Simulation summary

| Formula | Space group | System | Theory | Remark | Result | measured |
|---|---|---|---|---|---|---|
| monoclinic Ba2MgO3 | No. 15 | - | HSE06 | - | calculated direct band gap 5.08 eV | - |
| tetragonal CuGa2AsS2 | No. 119 | - | HSE06+D3 | - | calculated band gap Eg 1.3 eV | - |
| Li5BiO5 | C2/m | - | r2SCAN | - | compression modulus 89 GPa | - |
| hexagonal ditungsten nitride | No. 194 | - | r2SCAN | - | modulus of rigidity 141 GPa; E 376 GPa | W2N (fcc, Fm-3m): Young's modulus = 295 GPa (film, 298 K, nanoindentation) |
| cubic cobalt sulfarsenide | No. 198 | - | PBEsol, with the gap widened to HSE06's | - | high-frequency dielectric constant with the band gap corrected to the HSE06 value 18.6; static dielectric constant with the band gap corrected to the HSE06 value 26.0 | - |
| tetragonal Ag2CdSnTe4 | No. 121 | - | r2SCAN | - | magnetic moment per atom 0.0 μ_B/atom | - |
| monoclinic Mn5Fe2 | No. 15 | (010)-oriented surface | r2SCAN | - | WF 4.3 eV | - |
| hexagonal Li2Ag | No. 191 | - | r2SCAN+rVV10 | - | heat of formation -0.1 eV atom⁻¹ | - |
| triclinic Na4Ni5O10 | No. 2 | - | Boltzmann equation in r2SCAN+U | without scattering by spins | κ_lat anisotropy ratio (max/min) at 300 K from BTE calculations using r2SCAN with a Hubbard U correction 2.30; κ_lat along the lowest-conductivity axis (T = 300 K, BTE, r²SCAN+U) 4.67 W m-1 K-1; average κ_lat (r2SCAN+U, 300 K) 8.37 W m-1 K-1 | - |
| orthorhombic CaYZn4 | No. 71 | - | r2SCAN | - | magnetic moment per atom 0.0 μ_B/atom | - |
| cubic ScMg2Zn | No. 216 | (110)-oriented surface | r2SCAN | - | E_surf 1.0 J m⁻² | - |
| rhombohedral ZnAl10O16 | No. 160 | - | r2SCAN with independent particles and HSE06's gap, where absorption reaches 1 per μm | by direct transitions alone, 0.19 eV above the indirect gap | photon energy at which the absorption coefficient reaches 1 μm⁻¹ 6.62 eV | - |
| monoclinic CuMgGaTe3 | No. 8 | - | r2SCAN | - | high-frequency dielectric constant ε∞ (r2SCAN) 8.78 | - |
| monoclinic Zr5N6 | No. 12 | - | PBEsol | - | Allen–Dynes logarithmic average frequency 34.6 meV; clean-limit London penetration depth 55 nm; superconducting coherence length in the clean limit 70 nm; superconducting gap variation over the Fermi surface 23 %; product λ⟨ω²⟩ of EPC constant and mean square phonon frequency 1209 meV² | - |
| tetragonal MgCdZn2Se4 | No. 121 | - | HSE06 | - | magnetic moment per atom 0.0 μ_B/atom | - |
| rhombohedral Ti8O13 | No. 148 | (21-34)-oriented surface | r2SCAN | - | E_surf 0.9 J m⁻² | - |
| orthorhombic potassium metavanadate | No. 57 | - | r2SCAN | - | modulus of rigidity 11 GPa; E 31 GPa | - |
| FeCoB | Fmmm | (110) surface | r2SCAN | - | E_surf 2.6 J m⁻² | - |
| tetragonal Cd2SnGeP4 | No. 82 | - | HSE06 | - | calculated direct band gap 1.40 eV | - |
| monoclinic Ti2VO4 | No. 15 | - | r2SCAN+U with independent particles and r2SCAN+U's gap, at long wavelengths | - | long-wavelength birefringence in the independent-particle approximation 0.186; independent-particle refractive index in the long-wavelength limit 2.59 | - |
| trigonal BaTiTeO6 | No. 149 | - | r2SCAN | - | magnetic moment per atom 0.0 μ_B/atom | - |
| trirutile cobalt antimonate | - | - | HSE06, on the structure from r2SCAN+U | - | optical permittivity ε_opt 4.11 | - |
| hexagonal Zr2Fe3Si | No. 194 | - | r2SCAN | - | mean interband contribution to Im ε between 800 and 2500 nm 41.9; spectrally averaged (700–1350 nm) volume-normalised absorption of a small nanosphere in water 3.5 μm² per μm³; spectrally averaged (400–700 nm) volume-normalised absorption of a small nanosphere in water 12.6 μm² per μm³ | - |
| InSnS3 | R-3 | - | r2SCAN+rVV10 | - | heat of formation -0.5 eV atom⁻¹ | - |
| monoclinic HgGe(PO4)2 | No. 12 | (10-1)-oriented surface | r2SCAN | - | E_surf 0.6 J m⁻² | - |
| ScNi2Si2 | I4/mmm | (001) surface, no spin | r2SCAN | - | E_surf 1.9 J m⁻² | - |
| tetragonal Mg2ZrIn3 | No. 123 | - | r2SCAN | - | mass density 6.02 g/cm3; energy relative to the most stable decomposition products 93 meV/atom; cohesive energy Ec 2.92 eV atom⁻¹; N(EF) 0.59 per eV per atom | - |
| monoclinic HZO | No. 14 | - | PBE0 | - | static k value 28 | Hf0.5Zr0.5O2 (alloy, Pca21): static permittivity = 33.66 (at 100 kHz, 12 nm ALD ferroelectric film between TiN electrodes, annealed at 500 °C, from butterfly-shaped voltage sweep, capacitance-voltage) |
| tetragonal CaMn2Ge2 | No. 139 | - | PBEsol | - | calculated band gap Eg 0.0 eV | - |
| cubic Zr3In | No. 221 | - | r2SCAN | - | electrical resistivity of a square nanowire 8 nm wide at 300 K (r2SCAN) 52.5 μΩ·cm | - |
| TiMoTc2 | Fm-3m | - | r2SCAN, for the best-conducting or the mean polarisation | above a zero of ε1 at 0.84 eV that is too damped to count | energy of the first plasmon for the polarisation of highest conductivity or averaged over polarisations 10.91 eV | - |
| tetragonal Pd4Zn9 | No. 121 | - | r2SCAN | - | median-to-maximum ratio of the plasma frequencies along the three principal axes 0.99; α_sol (flat surface) 30 %; luminous transmittance in daylight (10 nm film) 32 %; localized surface plasmon resonance quality factor −ε1/ε2 at 532 nm 0.299; optical reflectance for 532 nm light 54 %; reflectance difference between polarizations at 532 nm 4 points | - |